DFT-PBE gives Mn4FeP3 (space group P6322) a net spin moment of 0.0 Bohr magnetons per atom. r²SCAN+rVV10 gives KNaSe2 (space group P63/mmc) a net spin moment of 0.0 Bohr magnetons per atom. HSEsol predicts that monoclinic CuLiO2 (space group P21/c) has a net spin moment of 0.0 Bohr magnetons per atom. DFT-PBE predicts that BaFe4P12 (space group Im-3) has a net spin moment of 0.0 Bohr magnetons per atom. r²SCAN+U gives monoclinic Cs2MnO4Rb (space group P21/m) (remark: the magnetic order is undecided) a net spin moment of 0.0 Bohr magnetons per atom. r²SCANh predicts that T2-Al2C2Mg has a net spin moment of 0.0 Bohr magnetons per atom. DFT-r2SCAN gives monoclinic B2BiLuO6 (space group P21) a net spin moment of 0.0 Bohr magnetons per atom. r²SCAN+D4 predicts that orthorhombic MoTe3 (space group Imm2) (remark: the magnetic order is undecided) has a net spin moment of 0.0 Bohr magnetons per atom.